| compound | functional | remark | bond dissociation enthalpy (BDE) at 298 K [kJ/mol] |
|---|---|---|---|
| gas-phase reaction ZnMe2(C2H4) → ZnMe2 + C2H4 | r2SCAN-D4//PBE0-D3(BJ) | not checked against measurements; a ligand is only loosely held | 8.8 |
| gas-phase reaction LaCp2(NMe2) → LaCp2 + NMe2 | ωB97M(2)//PBE0-D3(BJ) | not checked against measurements | 339.2 |